Relaxed structures from a DFT study of interstitial B at the Si core of the Frank partial of vacancy type in SiC (P63mc)

They can include metastable forms and reference structures, such as a clean host or a free molecule. Learned potentials proposed many of the starting structures, and made any amorphous part.

The defect in the dipole's cell (BC360Si360, charge -1), relaxed in r2SCAN:
721
Lattice="15.9459 -19.0004 0.0069 16.0182 19.0004 0.1043 0 0 12.3107" pbc="T T T"
Si 19.473 -8.432 0.046
C 14.192 -6.487 0.045
C 21.253 -8.992 0.053
Si 24.797 -8.026 0.07
C 19.478 -6.545 0.064
C 24.795 -6.151 0.074
Si 15.977 -5.93 0.059
Si 21.233 -5.859 0.068
C 16.022 -4.06 0.088
C 21.246 -3.993 0.081
C 10.703 -3.708 0.061
Si 17.785 -3.438 0.087
Si 12.542 -3.336 0.091
C 17.86 -1.568 0.111
Si 16.123 -0.934 0.129
Si 21.34 -0.913 0.075
Si 19.52 1.545 0.093
C 8.986 2.868 0.114
C 14.291 3.411 0.142
C 19.498 3.415 0.101
Si 10.731 3.75 0.143
Si 16.034 4.054 0.124
C 10.689 5.61 0.108
Si 7.12 5.751 0.064
C 16.012 5.929 0.104
Si 12.459 6.38 0.107
Si 17.778 6.562 0.095
C 7.13 7.66 0.064
C 12.468 8.259 0.091
C 17.771 8.457 0.082
Si 10.66 8.691 0.084
Si 15.995 9.076 0.084
C 10.662 10.574 0.07
C 12.682 -1.51 0.166
Si 10.973 -0.868 0.22
C 16.115 0.929 0.153
Si 14.382 1.551 0.181
C 11.034 0.92 0.278
Si 9.216 1.025 0.389
Si 22.442 1.457 1.146
Si 6.352 0.229 1.225
C 7.994 -3.321 1.408
Si 4.455 -2.309 1.427
C 4.492 -0.359 1.355
C 16.793 -16.752 1.489
C 18.625 -14.199 1.527
C 13.251 -14.028 1.52
Si 15.043 -13.484 1.526
Si 20.411 -13.516 1.55
C 15.051 -11.566 1.549
C 9.738 -11.098 1.528
Si 13.293 -10.817 1.544
C 7.946 -8.393 1.507
Si 11.513 -8.148 1.542
C 6.163 -5.68 1.481
Si 7.967 -5.229 1.466
C 2.628 -2.905 1.459
Si 0.795 0.324 1.452
C 6.35 2.286 1.481
Si 2.669 2.878 1.48
C 20.405 -11.585 1.575
Si 18.611 -10.994 1.564
C 18.599 -9.094 1.58
C 13.268 -8.926 1.558
C 23.924 -8.737 1.605
Si 16.829 -8.456 1.575
Si 22.118 -8.297 1.596
C 16.841 -6.567 1.596
C 22.115 -6.426 1.608
C 11.516 -6.265 1.556
Si 18.606 -5.936 1.603
Si 13.335 -5.832 1.586
Si 23.859 -5.686 1.612
C 18.638 -4.064 1.623
C 13.391 -3.983 1.625
C 23.829 -3.855 1.617
Si 15.175 -3.418 1.631
Si 20.383 -3.4 1.617
Si 9.812 -3.012 1.603
Si 25.492 -2.951 1.611
C 29.113 -2.929 1.601
C 20.482 -1.534 1.641
Si 24.252 -1.052 1.573
Si 18.717 -0.933 1.645
C 30.908 -0.304 1.584
C 25.341 0.474 1.597
Si 27.229 0.539 1.598
C 27.397 2.537 1.609
Si 29.207 3.034 1.609
Si 8.037 3.311 1.628
C 22.149 3.27 1.579
Si 23.924 3.786 1.604
Si 18.657 4.038 1.646
C 8.031 5.223 1.615
C 23.949 5.637 1.619
C 13.372 5.844 1.649
C 18.649 5.917 1.634
Si 25.77 6.003 1.621
Si 9.778 6.104 1.639
Si 15.129 6.536 1.64
Si 20.431 6.477 1.625
C 9.798 7.989 1.625
Si 7.984 8.383 1.605
C 15.124 8.423 1.625
C 20.424 8.37 1.617
Si 23.997 8.713 1.619
Si 13.331 8.946 1.626
Si 18.662 9.064 1.618
C 13.319 10.846 1.612
C 18.644 10.967 1.607
Si 11.511 11.31 1.608
Si 22.203 11.406 1.604
Si 16.861 11.629 1.607
C 11.495 13.227 1.602
C 16.842 13.553 1.596
Si 13.219 14.096 1.6
Si 18.639 14.169 1.586
Si 14.976 16.758 1.584
C 15.267 -1.555 1.668
Si 13.542 -0.915 1.701
C 13.557 0.927 1.729
C 18.715 0.925 1.664
Si 16.969 1.559 1.682
C 11.676 3.324 1.692
C 16.902 3.435 1.661
Si 13.409 3.992 1.677
C 9.942 -1.179 1.788
Si 11.821 1.509 1.789
C 8.757 -0.07 2.039
C 7.278 -0.563 2.609
Si 7.177 -2.514 2.902
Si 3.567 0.304 2.93
B 22.753 0.547 2.861
C 14.059 -16.687 3.04
Si 15.883 -16.096 3.036
Si 8.847 -7.855 3.046
C 8.83 -5.954 3.022
Si 5.311 -4.954 3.013
C 5.344 -3.007 2.975
C 1.724 -0.325 2.978
C 3.591 2.237 3.009
Si 5.406 2.909 3.03
C 15.925 -14.17 3.061
Si 17.72 -13.554 3.07
Si 12.394 -13.294 3.062
C 17.723 -11.635 3.096
C 12.391 -11.379 3.078
Si 15.947 -10.968 3.092
Si 21.267 -10.88 3.122
Si 10.641 -10.572 3.07
C 15.936 -9.073 3.108
C 21.253 -8.991 3.129
C 10.602 -8.678 3.076
Si 14.178 -8.364 3.102
Si 19.473 -8.431 3.124
Si 24.797 -8.025 3.145
C 14.192 -6.487 3.123
C 19.478 -6.542 3.141
C 24.796 -6.151 3.146
Si 15.977 -5.93 3.138
Si 21.232 -5.856 3.146
Si 10.657 -5.573 3.094
Si 26.522 -5.249 3.148
C 10.703 -3.708 3.138
Si 22.965 -3.274 3.14
C 26.489 -3.318 3.148
Si 28.167 -2.317 3.142
C 28.095 -0.262 3.14
Si 29.976 0.358 3.131
C 5.388 4.874 3.081
Si 7.12 5.751 3.142
C 7.13 7.66 3.141
C 10.662 10.574 3.148
C 21.305 10.836 3.144
C 15.976 10.979 3.149
Si 14.176 11.556 3.149
Si 19.541 11.578 3.142
C 14.148 13.497 3.14
C 19.528 13.501 3.127
Si 15.93 14.187 3.134
C 15.906 16.116 3.122
Si 17.729 16.749 3.103
C 16.023 -4.061 3.165
C 21.239 -3.98 3.161
Si 17.786 -3.44 3.167
Si 12.542 -3.336 3.168
C 17.864 -1.568 3.188
C 12.681 -1.511 3.242
C 23.156 -1.273 3.161
Si 21.237 -0.967 3.242
Si 16.124 -0.936 3.204
C 16.118 0.927 3.218
Si 24.591 1.243 3.167
Si 19.599 1.529 3.203
C 8.986 2.868 3.191
C 24.723 3.08 3.156
Si 26.566 3.331 3.153
C 14.293 3.411 3.216
C 19.516 3.396 3.179
Si 10.731 3.75 3.219
Si 21.296 3.895 3.151
Si 16.037 4.053 3.198
C 26.616 5.252 3.16
C 10.689 5.61 3.185
C 21.3 5.79 3.151
C 16.013 5.927 3.179
Si 23.087 6.306 3.156
Si 12.458 6.38 3.184
Si 17.779 6.559 3.169
C 23.08 8.189 3.156
C 12.468 8.259 3.168
C 17.771 8.454 3.157
Si 10.66 8.691 3.162
Si 21.327 8.94 3.152
Si 15.995 9.075 3.16
Si 10.972 -0.869 3.296
Si 14.385 1.55 3.251
C 21.285 0.835 3.445
C 11.034 0.92 3.353
Si 9.215 1.025 3.466
Si 6.352 0.228 4.303
C 4.493 -0.359 4.434
Si 7.967 -5.229 4.543
C 7.994 -3.322 4.485
C 2.628 -2.905 4.537
Si 4.455 -2.309 4.505
Si 0.794 0.323 4.532
C 16.792 -16.752 4.568
C 18.625 -14.199 4.605
C 13.245 -14.033 4.598
Si 15.039 -13.486 4.604
Si 20.411 -13.516 4.628
C 15.048 -11.568 4.626
C 9.735 -11.103 4.605
Si 18.611 -10.995 4.641
Si 13.29 -10.822 4.621
C 13.267 -8.929 4.635
C 7.945 -8.394 4.584
Si 11.513 -8.149 4.62
C 11.516 -6.266 4.634
C 6.163 -5.681 4.558
C 6.35 2.286 4.558
Si 2.669 2.878 4.558
C 20.405 -11.586 4.652
C 18.599 -9.095 4.657
C 23.925 -8.738 4.68
Si 16.828 -8.459 4.654
Si 22.118 -8.299 4.672
C 16.837 -6.572 4.674
C 22.114 -6.429 4.681
Si 18.601 -5.944 4.684
Si 13.334 -5.832 4.664
Si 23.855 -5.684 4.677
C 18.627 -4.078 4.704
C 13.39 -3.983 4.703
C 23.821 -3.851 4.675
Si 15.174 -3.419 4.709
Si 20.373 -3.434 4.724
Si 9.812 -3.012 4.681
Si 25.49 -2.955 4.688
C 29.112 -2.93 4.68
C 15.265 -1.555 4.743
Si 24.249 -1.067 4.733
Si 18.704 -0.941 4.74
C 30.906 -0.305 4.664
C 25.328 0.458 4.705
Si 27.218 0.533 4.69
C 18.689 0.92 4.732
Si 16.956 1.556 4.748
C 27.387 2.528 4.69
Si 29.2 3.029 4.687
Si 8.037 3.311 4.705
C 22.114 3.314 4.728
C 16.9 3.434 4.734
Si 23.897 3.775 4.704
Si 18.656 4.037 4.718
C 8.031 5.223 4.692
C 23.942 5.631 4.693
C 13.372 5.844 4.725
C 18.649 5.917 4.705
Si 25.761 5.995 4.702
Si 9.778 6.104 4.717
Si 15.129 6.535 4.716
Si 20.432 6.473 4.69
C 9.798 7.989 4.702
Si 7.984 8.382 4.683
C 15.124 8.423 4.702
C 20.424 8.367 4.687
Si 23.996 8.711 4.695
Si 13.331 8.946 4.703
Si 18.663 9.063 4.692
C 13.319 10.846 4.69
C 18.645 10.967 4.683
Si 11.511 11.31 4.686
Si 22.203 11.405 4.681
Si 16.861 11.629 4.685
C 11.495 13.226 4.68
C 16.842 13.552 4.673
Si 13.218 14.096 4.678
Si 18.639 14.169 4.663
Si 14.975 16.758 4.663
C 20.448 -1.595 4.77
Si 13.54 -0.914 4.776
C 13.556 0.927 4.8
C 11.676 3.324 4.768
Si 13.409 3.992 4.751
C 9.943 -1.179 4.866
Si 11.82 1.509 4.863
Si 22.168 1.465 4.954
C 8.757 -0.07 5.116
C 7.279 -0.563 5.687
Si 7.177 -2.514 5.98
Si 3.567 0.304 6.008
C 14.053 -16.69 6.117
Si 15.879 -16.098 6.113
C 15.922 -14.172 6.138
Si 17.718 -13.556 6.147
Si 12.388 -13.297 6.14
Si 10.639 -10.574 6.148
Si 8.846 -7.856 6.122
C 8.83 -5.954 6.099
Si 5.311 -4.954 6.09
C 5.344 -3.007 6.053
C 1.723 -0.326 6.056
C 3.591 2.237 6.087
Si 5.406 2.909 6.107
C 17.722 -11.636 6.174
C 12.39 -11.382 6.156
Si 15.945 -10.97 6.17
Si 21.268 -10.882 6.199
C 15.935 -9.075 6.187
C 21.254 -8.994 6.206
C 10.601 -8.68 6.153
Si 14.177 -8.366 6.18
Si 19.473 -8.436 6.202
Si 24.796 -8.025 6.219
C 19.477 -6.55 6.22
C 14.19 -6.489 6.201
C 24.793 -6.149 6.216
Si 15.975 -5.932 6.216
Si 21.234 -5.871 6.229
Si 10.657 -5.574 6.172
Si 26.519 -5.249 6.226
C 16.018 -4.063 6.244
C 21.247 -4.014 6.247
C 10.703 -3.708 6.216
Si 17.78 -3.443 6.247
Si 12.541 -3.336 6.246
Si 22.978 -3.303 6.238
C 26.484 -3.323 6.227
Si 28.159 -2.32 6.22
C 23.136 -1.417 6.241
C 28.081 -0.267 6.221
Si 29.966 0.356 6.21
Si 24.43 1.271 6.192
C 24.718 3.099 6.238
Si 26.549 3.32 6.235
C 5.388 4.873 6.159
C 26.613 5.249 6.239
Si 7.121 5.751 6.219
C 21.282 5.834 6.238
Si 23.083 6.312 6.235
Si 17.778 6.561 6.244
C 7.13 7.659 6.219
C 23.081 8.193 6.233
C 12.468 8.259 6.245
C 17.772 8.456 6.233
Si 10.66 8.691 6.239
Si 21.325 8.939 6.228
Si 15.996 9.075 6.237
C 10.661 10.574 6.225
C 21.304 10.835 6.22
C 15.976 10.979 6.226
Si 14.176 11.556 6.226
Si 19.54 11.578 6.22
C 14.148 13.496 6.218
C 19.528 13.501 6.205
Si 15.929 14.187 6.211
C 15.905 16.116 6.2
Si 17.728 16.749 6.181
C 17.847 -1.572 6.27
C 12.682 -1.51 6.319
Si 16.114 -0.934 6.283
Si 21.329 -0.912 6.293
C 16.103 0.929 6.289
Si 19.495 1.539 6.299
Si 14.375 1.551 6.325
C 8.986 2.868 6.269
C 14.289 3.412 6.292
C 19.486 3.413 6.265
Si 10.731 3.75 6.296
Si 21.254 3.967 6.256
Si 16.033 4.054 6.273
C 10.689 5.609 6.262
C 16.013 5.928 6.255
Si 12.459 6.38 6.261
Si 10.973 -0.868 6.374
C 11.034 0.921 6.429
C 21.19 0.9 6.381
Si 9.216 1.026 6.543
Si 6.353 0.228 7.38
C 4.493 -0.359 7.511
C 16.791 -16.753 7.644
C 6.163 -5.681 7.636
Si 7.967 -5.229 7.62
C 7.994 -3.321 7.563
C 2.628 -2.905 7.615
Si 4.456 -2.309 7.582
Si 0.791 0.323 7.609
C 6.351 2.286 7.636
Si 2.668 2.877 7.635
C 18.624 -14.2 7.682
C 13.241 -14.037 7.675
Si 15.036 -13.489 7.681
Si 20.41 -13.517 7.705
C 15.047 -11.57 7.704
C 20.406 -11.586 7.73
C 9.735 -11.102 7.683
Si 18.611 -10.996 7.719
Si 13.289 -10.823 7.699
C 18.598 -9.097 7.735
C 13.266 -8.929 7.712
Si 16.828 -8.458 7.731
C 7.945 -8.393 7.661
Si 11.513 -8.149 7.697
C 11.515 -6.266 7.711
Si 13.334 -5.832 7.741
C 30.9 -0.306 7.742
Si 18.638 14.169 7.741
Si 14.971 16.757 7.74
C 23.927 -8.741 7.758
Si 22.12 -8.305 7.752
C 16.838 -6.57 7.752
C 22.117 -6.441 7.764
Si 18.604 -5.941 7.761
Si 23.862 -5.701 7.764
C 18.632 -4.072 7.78
C 13.389 -3.983 7.781
C 23.835 -3.887 7.768
Si 15.172 -3.418 7.787
Si 20.382 -3.415 7.785
Si 9.812 -3.012 7.758
Si 25.479 -2.948 7.767
C 29.109 -2.93 7.758
C 15.262 -1.554 7.823
C 20.459 -1.567 7.805
Si 24.199 -1.067 7.776
Si 18.706 -0.939 7.808
C 25.243 0.476 7.758
Si 27.166 0.529 7.757
C 18.625 0.919 7.817
Si 16.918 1.559 7.831
C 27.376 2.519 7.766
Si 29.191 3.023 7.764
Si 8.037 3.311 7.783
C 11.675 3.325 7.846
C 16.884 3.438 7.815
C 22.09 3.353 7.792
Si 23.881 3.779 7.775
Si 13.408 3.992 7.829
Si 18.638 4.05 7.8
C 8.032 5.223 7.77
C 23.938 5.638 7.773
C 13.372 5.844 7.802
C 18.641 5.927 7.786
Si 25.758 5.995 7.779
Si 9.779 6.103 7.794
Si 15.129 6.536 7.793
Si 20.421 6.495 7.777
C 9.8 7.987 7.78
Si 7.986 8.381 7.76
C 15.125 8.423 7.779
C 20.42 8.381 7.769
Si 23.996 8.713 7.773
Si 13.331 8.945 7.781
Si 18.659 9.069 7.771
C 13.319 10.845 7.767
C 18.642 10.97 7.761
Si 11.51 11.309 7.764
Si 22.202 11.405 7.758
Si 16.86 11.63 7.762
C 11.493 13.224 7.758
C 16.841 13.553 7.751
Si 13.216 14.095 7.756
C 9.944 -1.178 7.944
Si 13.538 -0.913 7.855
C 13.553 0.929 7.879
Si 11.818 1.509 7.942
Si 22.153 1.482 7.867
C 8.759 -0.069 8.194
C 7.28 -0.563 8.764
C 5.344 -3.007 9.13
Si 7.177 -2.514 9.058
C 1.723 -0.326 9.133
Si 3.566 0.304 9.085
C 14.053 -16.691 9.192
Si 15.879 -16.099 9.189
C 15.922 -14.172 9.215
Si 17.718 -13.556 9.224
Si 12.387 -13.299 9.218
C 12.39 -11.382 9.234
Si 15.946 -10.969 9.246
Si 10.64 -10.572 9.224
C 10.601 -8.678 9.23
Si 8.846 -7.855 9.2
C 8.83 -5.953 9.177
Si 10.657 -5.573 9.249
Si 5.311 -4.954 9.168
C 3.591 2.237 9.164
Si 5.406 2.909 9.185
C 5.388 4.874 9.236
C 17.722 -11.636 9.251
Si 21.267 -10.883 9.278
C 15.936 -9.074 9.264
C 21.253 -8.996 9.285
Si 14.177 -8.365 9.256
Si 19.473 -8.435 9.279
Si 24.8 -8.032 9.301
C 14.191 -6.487 9.278
C 19.478 -6.549 9.297
C 24.799 -6.163 9.302
Si 15.976 -5.93 9.293
Si 21.234 -5.867 9.302
Si 26.517 -5.249 9.303
C 16.019 -4.061 9.321
C 21.246 -4.008 9.315
C 10.703 -3.708 9.294
Si 17.782 -3.44 9.322
Si 12.542 -3.335 9.324
Si 22.98 -3.304 9.306
C 26.485 -3.324 9.302
Si 28.154 -2.321 9.297
C 17.851 -1.571 9.345
C 23.13 -1.415 9.311
Si 21.324 -0.907 9.329
C 28.063 -0.267 9.293
Si 29.959 0.356 9.284
C 21.161 0.905 9.314
Si 24.377 1.271 9.309
Si 19.477 1.545 9.342
C 8.987 2.868 9.347
C 24.709 3.096 9.304
Si 26.542 3.315 9.305
C 19.481 3.419 9.338
Si 21.25 3.978 9.321
C 26.611 5.247 9.316
C 10.69 5.609 9.341
Si 7.121 5.751 9.297
C 21.278 5.844 9.318
C 16.01 5.93 9.336
Si 23.081 6.318 9.312
Si 12.46 6.379 9.339
Si 17.775 6.566 9.326
C 7.131 7.659 9.297
C 23.08 8.198 9.312
C 12.47 8.257 9.323
C 17.77 8.46 9.314
Si 10.662 8.688 9.317
Si 21.325 8.944 9.309
Si 15.995 9.076 9.316
C 10.664 10.57 9.303
C 21.304 10.839 9.3
C 15.975 10.98 9.304
Si 14.175 11.556 9.304
Si 19.539 11.579 9.298
C 14.147 13.496 9.295
C 19.528 13.501 9.282
Si 15.928 14.188 9.289
C 15.904 16.116 9.277
Si 17.728 16.749 9.258
C 12.682 -1.509 9.399
Si 16.116 -0.934 9.361
C 16.091 0.929 9.378
Si 14.369 1.552 9.41
C 14.285 3.412 9.373
Si 10.732 3.75 9.375
Si 16.028 4.056 9.355
Si 10.973 -0.868 9.453
C 11.036 0.921 9.509
Si 9.217 1.026 9.622
Si 6.353 0.229 10.458
C 7.994 -3.321 10.641
C 4.493 -0.359 10.588
C 16.791 -16.753 10.721
C 7.945 -8.392 10.74
C 6.163 -5.68 10.714
Si 7.967 -5.229 10.699
C 2.628 -2.905 10.692
Si 4.456 -2.309 10.66
Si 0.792 0.323 10.684
Si 22.16 1.473 10.742
C 6.35 2.286 10.714
Si 2.668 2.878 10.713
C 18.624 -14.199 10.759
C 13.247 -14.032 10.752
Si 15.04 -13.487 10.757
Si 20.411 -13.516 10.783
C 15.049 -11.567 10.781
C 20.405 -11.586 10.808
C 9.737 -11.097 10.76
Si 18.611 -10.995 10.796
Si 13.292 -10.818 10.774
C 18.599 -9.096 10.813
C 13.268 -8.926 10.789
C 23.926 -8.739 10.839
Si 16.829 -8.457 10.808
Si 22.119 -8.301 10.829
Si 11.513 -8.147 10.774
C 16.839 -6.569 10.829
C 22.116 -6.434 10.841
C 11.516 -6.265 10.789
Si 18.604 -5.939 10.836
Si 13.335 -5.831 10.819
Si 23.863 -5.699 10.84
C 23.837 -3.883 10.843
Si 20.384 -3.41 10.85
Si 9.812 -3.012 10.836
Si 25.482 -2.947 10.839
C 29.109 -2.929 10.834
Si 24.208 -1.061 10.837
C 30.902 -0.305 10.815
C 25.275 0.476 10.834
Si 27.188 0.535 10.836
C 27.388 2.527 10.839
Si 29.199 3.028 10.838
C 22.106 3.343 10.844
Si 23.897 3.789 10.84
C 8.031 5.223 10.848
Si 7.985 8.382 10.839
C 13.319 10.846 10.845
C 18.643 10.97 10.84
Si 11.51 11.309 10.841
Si 22.202 11.406 10.837
Si 16.86 11.63 10.84
C 11.493 13.225 10.836
C 16.841 13.553 10.829
Si 13.216 14.096 10.833
Si 18.638 14.169 10.819
Si 14.972 16.757 10.817
C 18.635 -4.07 10.856
C 13.39 -3.982 10.859
Si 15.174 -3.417 10.865
C 15.265 -1.554 10.903
C 20.466 -1.563 10.867
Si 13.54 -0.914 10.935
Si 18.714 -0.937 10.879
C 18.644 0.923 10.889
Si 16.929 1.559 10.909
Si 8.037 3.311 10.861
C 11.675 3.325 10.926
C 16.888 3.438 10.894
Si 13.408 3.992 10.911
Si 18.641 4.049 10.877
C 23.942 5.644 10.85
C 13.372 5.844 10.882
C 18.643 5.927 10.866
Si 25.764 6.001 10.856
Si 9.779 6.103 10.872
Si 15.129 6.536 10.874
Si 20.423 6.493 10.858
C 9.799 7.987 10.858
C 15.124 8.423 10.859
C 20.421 8.381 10.851
Si 23.997 8.714 10.851
Si 13.331 8.946 10.859
Si 18.66 9.069 10.851
C 9.943 -1.178 11.022
C 13.556 0.928 10.965
Si 11.82 1.509 11.024
C 8.758 -0.069 11.272
C 7.279 -0.563 11.842
Si 7.177 -2.514 12.135
Si 5.311 -4.953 12.246
C 5.344 -3.007 12.208
C 1.723 -0.326 12.21
Si 3.567 0.304 12.163
C 3.591 2.237 12.242
C 14.057 -16.688 12.27
Si 15.882 -16.097 12.267
C 15.924 -14.17 12.293
Si 17.719 -13.555 12.302
Si 12.402 -13.283 12.295
C 17.723 -11.635 12.329
C 12.398 -11.371 12.312
Si 15.947 -10.967 12.324
Si 10.643 -10.57 12.301
C 15.936 -9.072 12.341
C 10.602 -8.677 12.308
Si 14.178 -8.364 12.334
Si 8.847 -7.855 12.279
C 8.83 -5.953 12.255
Si 10.657 -5.573 12.327
C 21.207 0.889 12.274
Si 5.406 2.909 12.262
C 5.388 4.874 12.314
Si 17.728 16.749 12.335
Si 21.267 -10.881 12.355
Si 26.519 -5.247 12.38
Si 22.985 -3.297 12.375
C 26.486 -3.319 12.38
Si 28.162 -2.318 12.374
C 23.149 -1.407 12.383
C 28.089 -0.263 12.369
Si 29.972 0.358 12.36
Si 24.543 1.309 12.372
C 24.771 3.138 12.367
Si 26.586 3.352 12.376
Si 21.269 3.959 12.384
C 26.633 5.273 12.394
C 21.288 5.829 12.395
Si 23.086 6.314 12.389
C 23.082 8.194 12.39
Si 21.326 8.942 12.388
C 21.305 10.837 12.378
C 15.976 10.98 12.382
Si 14.176 11.556 12.382
Si 19.54 11.578 12.376
C 14.148 13.497 12.373
C 19.528 13.501 12.36
Si 15.929 14.188 12.366
C 15.905 16.117 12.354
